Calculated properties

FeNiP (space group P-62m), on the lattice of FeNiAs / PBEsol / magnetic moment: 0.47 μB per atom
CaYCo (space group Cmcm), spins ferromagnetic / MS0 / density of states within about 0.4 eV of the Fermi level: 0.875 states/eV per atom / spin polarisation near the Fermi level: -16.32 % / largest spin moment on one atom: 1.451 μB
wurtzite-kesterite Cu2ZnSiS4, ε_[100] = -1.5%, uniaxial / PBEsol / hole mass (harmonic mean over directions): 0.682 m_e / energy relative to the unstrained cell: 1.936 meV/atom / uniaxial stress, positive in tension: -2.271 GPa
IrCo3Ag (space group R3m) / BEEF-vdW / formation energy: 0.22 eV per atom
A15 V3Sb (space group Pm-3n) / PET-MAD-S 1.6 (machine-learned potential) / formation energy: -0.26 eV per atom
CBr2Te4 (space group Pna2_1) / HSE06 / computed smallest direct gap: 1.528 eV / hole mass (harmonic mean over directions): 1.238 m_e
AlAgMo2O8 (space group P-3m1), at the lattice parameters of ScAgMo2O8 / PBEsol (remark: doubtful) / hole mass (harmonic mean over directions): 6.556 m_e
C7H8Cl2O4 (space group C2), pressure: 2 GPa / r²SCAN0 / computed band gap: 6.30 eV
CaNi2Sb2O4Se2 (space group I4/mmm), ε_[110] = +1.2%, uniaxial / r²SCAN+rVV10 / mean transverse strain: -0.269 %
HfTa (space group Pm-3m), (001) biaxial strain, ε = -0.75% / HSE06 / computed band gap: 0.00 eV
ordered Sn0.5Ge0.5Se0.5Te0.5 (space group Pm), (001) biaxial strain, ε = +1.5% / r²SCAN+rVV10 / lattice constant a: 4.795 Å / lattice constant b: 4.165 Å / lattice constant c: 11.46 Å / density: 5.774 g/cm³ / mean distance to the nearest neighbour: 2.704 Å / shortest distance from Ge to its first shell of neighbours: 2.519 Å
In4GaP4Bi (space group R3m) / PBEsol / formation energy: -0.10 eV per atom